First-principles data

We ran r²SCAN with HSE06 band edges on Au substituting for Hf (Au$_{Hf}$) in baddeleyite-type HfO$_{2}$ (remark: spin-orbit coupling matters here, and is left out; less sure for a partly filled d or f shell; the host's gap may be too narrow) and found that its transition level above valence band (+1/-1) is 1.45 eV and its transition level below conduction band (+1/-1) is 4.23 eV.